Computed values

crystal & space group & system & theory & remark & result \\
\hline
La$_{3}$Sc & - & (0001)-oriented film, roughly 8 angstroms thick & LDA & - & lattice parameter along the a axis 7.013 Å; ⟨d$_{NN}$⟩ 3.356 Å; height difference Δz between the highest and lowest atoms 5.567 Å \\
A-type La$_{2}$O$_{3}$ & - & Ba substitutional on La, on 1 of 12 sublattice sites & MACE-MPA-0 (machine-learned potential) & - & substitutional energy 2.9 eV \\
(010) RbKRe$_{4}$As$_{4}$ surface & C2/m & thickness t = 4.0 Å & PBEsol & - & vacuum work function 4.1 eV \\
(311) fcc Ru surface & - & thickness t = 11.5 Å & optB88-vdW & doubtful: it includes the strain energy of another functional's geometry & surface energy σ 3.1 J m-2 \\